First-principles data

| Crystal | Symmetry | Method | Shear elastic modulus [GPa] | Young's modulus [GPa] |
|---|---|---|---|---|
| Cd2BaSb2 | No. 194 | DFT-r2SCAN | 18 | 47 |
| HfTi2 | P6/mmm | DFT-r2SCAN | 65 | 161 |
| V5Na3O12 | No. 230 | r²SCAN+U | 51 | 129 |
| RhCrF6 | No. 148 | r²SCAN+U | 42 | 101 |
| ZnCuLi4Si2 | No. 115 | DFT-r2SCAN | 56 | 131 |
| ordered MgSe0.5S0.5 | No. 123 | r²SCAN+rVV10 | 53 | 128 |
| Cs2PbSnBi2 | Pnma | DFT-r2SCAN | 3 | 7 |
| CaAs2O6 | No. 162 | DFT-r2SCAN | 73 | 185 |
| Zn2SiSe4 | No. 121 | r²SCAN+rVV10 | 25 | 64 |
| Ga2Pt2Mg | No. 164 | r²SCAN+rVV10 | 43.7 | 118 |
| SnBi3Ba3KO12 | No. 166 | r²SCAN+rVV10 | 75 | 189 |
| HfSnGeS4 | Pnma | r²SCAN+rVV10 | 20 | 51 |